formula & system & method & remark & result \\
\hline
unsupported 6-cation-layer (001) slab cleaved from ferroelectric o-HfO$_2$ (Pca21) & polar axis along c, 2 H$_2$O adsorbed on each surface and 1 H⁺ transferred from the positive to the negative surface per 26 Å² cell & r²SCAN+rVV10 & not checked against measurements & ⟨d$_M$–O⟩ for μ_3-O at the negative polar surface 2.09 Å; mean Bader charge on O atoms coordinated to 3 cations on the negatively poled surface -1.31 e; ⟨d$_M$–O⟩ for μ_4-O at the negative polar surface 2.18 Å; mean Bader charge on O atoms coordinated to 4 cations on the negatively poled surface -1.34 e; mean metal–OH distance for OH bonded to 1 metal atom at the negative polar face 2.14 Å; mean Bader charge on OH bonded to 1 cation at the negative polar face -0.69 e \\
(100)-oriented freestanding β-Ga$_2$O$_3$ (C2/m) film 6 cation layers thick & indexing cell 12.2 × 3.0 × 5.8 Å, surface cell 2×1, H$_2$O coverage per face: 2 per 35 Å² & r²SCAN+rVV10 & not checked against measurements; sensitive to the arrangement of H & ⟨M–O⟩ bond length of 3-coordinated O at the higher-vacuum-level termination 1.91 Å; mean Bader charge q$_B$ of oxygen with 3 cation neighbours at the face where the vacuum level is higher -1.30 e; avg. bond length of OH bound to 1 cation (higher-E$_{vac}$ face) 1.93 Å; average net Bader charge of OH with 1 cation neighbor at the higher-vacuum-level surface -0.68 e; average bond length d of OH with 2 cation neighbors on the higher-vacuum-level side 1.98 Å; average Bader charge q(OH) at sites with 2 nearest-neighbour cations on the face of higher vacuum level -0.67 e \\
free-standing (101) slab of tetragonal (P42/nmc) ZrO$_2$ with 5 cation layers & indexed in a 3.6 × 3.6 × 5.2 Å basis, double-sided H$_2$O adsorption, 1 per side per 45 Å² cell & r²SCAN+rVV10 & not checked against measurements & mean d(M–O_3c) at the surface 2.18 Å; Bader partial charge averaged over surface oxygen atoms bridging 3 cations -1.34 e; mean d(M–O_4c) at the surface 2.22 Å; Bader partial charge averaged over surface oxygen atoms bridging 4 cations -1.34 e; average bond length of surface OH bonded to 1 metal atom 2.01 Å; avg. OH Bader charge (at the surface, bound to 1 cation) -0.65 e \\
unsupported 4-cation-layer (001) slab cleaved from ferroelectric o-Hf$_{0.5}$Zr$_{0.5}$O$_2$ (Pca21) & after uptake of 2 H$_2$O on each of the two surfaces of a 26 Å² cell, polar axis [001], Hf and Zr occupying alternate planes, face polarity assigned from the original cut & r²SCAN+rVV10 & not checked against measurements; the film left that phase as it relaxed, and what it became depends on the search & mean d(M–O_3c) at the P⁺ surface 2.09 Å; mean Bader partial charge on oxygen atoms bridging 3 cations at the face toward which the polarization points -1.30 e; mean bond distance to the cations for 2-coordinate OH on the positively polarised face 2.19 Å; Bader charge averaged over OH species bonded to 2 cations at the surface with positive bound charge -0.70 e \\
a free-standing (100) film of 3 cation layers cut from θ (C2/m) Al2O3 & indexed on a 11.8 × 2.9 × 5.6 Å cell, bare & r²SCAN+rVV10 & not checked against measurements & mean bond length of oxygen with 3 cation neighbours on the face of lower vacuum level E$_{vac}$ 1.87 Å; average Bader charge Q$_B$ of oxygen with 3 neighbouring cations at the face where the vacuum level is lower -1.66 e \\
(11$\bar{2}$0)-cut slab of B4 (wurtzite, P63mc) ZnO with 10 cationic layers and vacuum on both sides & clean film held at +2% biaxial lattice strain & r²SCAN+rVV10 & not checked against measurements & mean d(M–O_3c) at the surface 1.89 Å; Bader partial charge averaged over surface oxygen atoms bridging 3 cations -1.21 e \\
free-standing SnO$_2$(100) thin film (rutile, P42/mnm, 6 cation layers) & 2×1 cell, with 1 × (O replaced by 2 F) on each face per 30 Å² cell & r²SCAN+rVV10 & not checked against measurements & mean d(M–O_3c) at the surface 2.07 Å; Bader partial charge averaged over surface oxygen atoms bridging 3 cations -1.28 e \\